- the Σ9 (114)[1-10] symmetric tilt grain boundary in CsCl-type IrAl: r²SCAN (remark: not checked against measurements) work of separation 4.03 J/m2
- reaction Ti(CH3CH(CH3)O)4* + H* → Ti(CH3CH(CH3)O)3* + CH3CH(CH3)OH* on Si-terminated C49-TiSi2(021) (axes a < c < b): RPBE//rev-vdW-DF2 (remark: this method puts whole depositions too far uphill) ΔE_rxn (species adsorbed separately) 0.31 eV
- β-Si3N4(0001) surface with 6.0 NH2/nm² and 6.0 NH/nm², reaction N-H* + Si2Cl6 → N-Si(SiCl3)Cl2* + HCl (first ligand exchange; SiCl3 = trichlorosilyl), in-plane supercell area 1.50 nm²: ωB97M-V//r2SCAN+rVV10 (remark: r2SCAN+rVV10 missed its lab check on barriers) activation energy with respect to the adsorbed reactant 0.64 eV, apparent activation energy (TS relative to the separated reactants) -0.18 eV
- bare Ru(0001), reaction [C5H7O2]* + Ru(dmbd)(CO)3 → [C5H7O2]Ru(dmbd)(CO)2* + CO (Ru(dmbd)(CO)3 = tricarbonyl(2,3-dimethylbutadiene)ruthenium) at a full inhibitor layer of acetylacetone (enol) (bound by Hacac → C5H7O2* + ½ H2; 2.5 per nm²), less one molecule per cell,, 1.57 nm² cell, gas at 10 Pa: transition-state theory on r2SCAN+rVV10 (remark: not checked against measurements; from a constrained structure, not a true saddle; the products lie above the transition state; the top may be a constrained point on the way into the layer; with estimated vibrations) log10 of the first-order pre-exponential factor for reaction of the adsorbed species in s⁻¹ at 250 °C 13.5, log k (base 10, k in s⁻¹) for the surface reaction from the adsorbed state at 250 °C 7.5